When Zn_Hf near the a-HfO$_{2}$/a-InGa$_{3}$Zn$_{2}$O$_{8}$ interface (6-coordinated site (all O) in amorphous HfO$_{2}$, 1.3 Å away from interface 2) is calculated with HISS (remark: one site in one model; a metastable level in HSE06; a broken-symmetry spin state; the same calculation in HSE06 missed its lab check), the +1/0 trap level above the valence band edge of amorphous InGa$_{3}$Zn$_{2}$O$_{8}$ is 0.96 eV.

When the reaction Co(cyclo[C(CHCH3)CHCHCHCH])(EtCp)* → Co(EtCp)* + cyclo[C(CHCH3)CHCHCHCH]* on Co(0001) is calculated with harmonic transition-state theory on r2SCAN+rVV10//rev-vdW-DF2 (remark: the same calculation in rev-vdW-DF2 missed its lab check on barriers; its magnetic state may differ from rev-vdW-DF2's; an adsorbate's ring lies on the surface, and has nearly left its metal), the log10 k$_{fwd}$ (s⁻¹) at 200 °C is 6.4, the log10 k$_{fwd}$ (s⁻¹) at 300 °C is 7.5 and the log10 k$_{fwd}$ (s⁻¹) at 400 °C is 8.3.

We ran PBEsol on Ba- and Nb-codoped o-ZrO$_{2}$ (Pca2₁), Ba at 3.12% and Nb at 6.25% of the cation sublattice (mechanically free, single SQS configuration Zr$_{29}$Nb$_{2}$BaO$_{64}$, uniform polarization flip, spacer layers turn polar and polar layers turn into spacers) (remark: the same calculation in r2SCAN+rVV10 missed its lab check; real films switch at far lower fields) and found that its E$_{c}$,int from the path's maximum slope, forward direction is 8.9 MV/cm and its intrinsic coercive field from the maximum slope of the switching path, backward is 8.7 MV/cm.

We ran PBEsol ΔSCF on r2SCAN+rVV10 geometries on a Cl atom (bonded to Ti; one of 2 alike) of intact adsorbed TiCl4 on pristine monoclinic HfO$_{2}$(001) (coverage = 0.95/nm2) (remark: not checked against measurements; the surface is metastable, as it has a lower form; at best metastable, as a reacted form is lower) and found that its E$_{B}$(Cl 2p3/2) − E$_{B}$(Cl 2p3/2, Cl bonded to Ti in TiCl$_{4}$ gas) is -1.60 eV.

When H elimination from adsorbed SiH$_{2}$Cl$_{2}$ to adsorbed SiHCl$_{2}$ on Si-terminated IrSi(011) (lattice axes b < a < c) carrying 7.6 preadsorbed Si/nm² (periodic surface cell of 1.57 square nanometres) is calculated with rev-vdW-DF2, the d(Si–H) at the transition state for the bond being cleaved is 1.62 angstrom, the imaginary frequency of the transition state (magnitude, rigid slab) is 23 1/cm, the Bader charge on the adsorbate in the transition state (net) is -0.29 e and the change in forward activation energy on including zero-point energy is -0.06 eV.

When titanium-site copper in anatase (titanium dioxide) (spin magnetic moments of 3 and 2 μB in charge states 0 and -1, respectively) is calculated with DD-r2SCAN (remark: the same atoms are lower as another defect; such values missed their lab check), the effective phonon frequency ħΩ for charge state 0 in the 0/-1 configuration coordinate diagram is 37 meV, the ΔE$_{rel}$ at q = -1, initial geometry q = 0 is 1.13 eV, the S$_{HR}$ in charge state -1, from the geometry of charge state 0 is 25, the effective phonon frequency ħΩ for charge state -1 in the 0/-1 configuration coordinate diagram is 39 meV and the photoluminescence linewidth at 0 K for recombination of a conduction-band electron with the defect in charge state 0 is 0.52 eV.

When Cu/Pt(100), single adatom at a close-packed step is calculated with r2SCAN+rVV10 (remark: the program warned about an electronic state), the shortest distance to an Pt atom at the bottom of the step is 2.50 angstrom, the net Bader charge at the bottom of the step is 0.39 e and the absolute Hirshfeld spin magnetic moment at the base of the step is 0.00 μB.

When a Ga atom (bonded to 4 O; 2.41 Å from the defect) at interstitial H (charge +1; as a hydroxyl; nearest metals Zn at 2.4 Å, Ga at 2.4 Å, Zn at 2.6 Å, In at 2.7 Å and Ga at 3.3 Å) in amorphous In-Ga-Zn oxide (In:Ga:Zn = 1:1:4) is calculated with HSE06 on r2SCAN geometries (remark: such values missed their lab check; a learned potential made the glass; includes a lasting rearrangement of the glass), the ⁷¹Ga QCC (C_Q) is 29.3 MHz.

When Mn on Zr's site in monoclinic ZrO2 [P21/c] (net spin 4 μB at charge -1 and 5 μB at charge -2) is calculated with r2SCAN + one-dimensional multiphonon theory with HSE06 coupling (remark: from an extrapolated curve; such values missed their lab check badly, and real capture can be far faster), the σ$_{n}$ (direct multiphonon, 300 K, q = -1) is 5.2e-18 cm².

When the precursor complex for the gas-phase RuF5 + SiF2 → Ru(SiF3)F4 insertion (2S + 1 = 4) is calculated with ωB97X-D3(BJ), the entropy change from the isolated reactants at 298 K and 1 bar is -139.4 J/(mol K), the sum of Hirshfeld charges on the atoms of the first reactant is -0.26 e and the net spin population on the first reactant fragment is 2.07.

We ran PBEsol on Be at the Σ9 (114)[1-10] symmetric tilt grain boundary in bcc Mo (one solute atom per 0.84 nm²) (remark: the same calculation in r2SCAN missed its lab check) and found that its solute binding energy at the most stable site relative to a substitutional site in bulk Mo, negative if bound is -1.13 eV.

We ran rev-vdW-DF2//r2SCAN+rVV10 on the reaction Cl(g) → Cl(surface) on rearranged clean β-Si$_{3}$N$_{4}$(0001) + 9.3 Cl(ads) per nm² (in-plane supercell area: 1.50 nm2) (remark: not checked against measurements; a rebuilt layer, which a real surface needn't reach; its edge-sharing tetrahedra may be unusually reactive) and found that its ΔE$_{r}$ averaged over coverage from 0 to this value is -3.01 eV.

We ran r2SCAN on an In atom (bonded to 5 O; 2.76 Å from the defect) at interstitial H (charge -1; as a hydroxyl; nearest metals Zn at 2.3 Å, Ga at 2.6 Å, In at 2.7 Å, In at 2.7 Å and In at 2.8 Å) in amorphous In-Ga-Zn oxide (In:Ga:Zn = 1:2:1) (remark: not checked against measurements; a learned potential made the glass; metals trap two of the electrons, and in HSE06 such forms are almost never as stable as charge +1; includes a lasting rearrangement of the glass; without the cell's charged background, about 0.2 eV higher per unit of positive charge; with the core hole its sign may differ) and found that its initial-state ΔBE(In 1s) vs. the In mean in the defect-free film is -0.27 eV and its In 1s BE shift (initial state only, same atom, defective minus pristine) is -0.41 eV.

We ran PBEsol on rescaled r2SCAN geometries (VASP) on substitutional O on the Ge site at the (111) intrinsic stacking fault in cubic germanium [Fd$\bar{3}$m, #227] (charge state 0, relative to its bulk site) (remark: not checked against measurements) and found that its site energy at 0.4 Å from the fault center (hexagonal stacking) is -0.162 eV and its site energy at 2.9 Å from the fault center (hexagonal stacking) is -0.049 eV.

When the complex formed by gallium-site zinc and oxygen-site chlorine in β-gallium oxide [C2/m, #12] (most favourable atomic arrangement for each defect charge) is calculated with DD-r2SCAN (remark: not checked against measurements), the minimum principal component of the elastic dipole tensor for q = 0 (positive = expansive) is 11.4 eV, the intermediate eigenvalue of the elastic dipole tensor in charge state 0 (positive for lattice expansion) is 14.5 eV and the elastic dipole tensor, max. principal value (q = 0, > 0 for expansion) is 15.4 eV.

We ran RPBE on In at the Mo(110)/TiN(111) coincidence interface with N-terminated TiN (areal solute density 1/0.98 nm⁻², commensurate 14:13 surface cells, θ = 0.8°, ε(TiN) = 0.2%, -2.7%) (remark: the same calculation in r2SCAN missed its lab check; an idealized interface, with no sites tried inside the TiN; the fracture surfaces are metastable) and found that its Rice-Wang change in cleavage work per impurity atom (negative when embrittling), impurity left on the Mo side of the cleaved interface is -2.16 eV.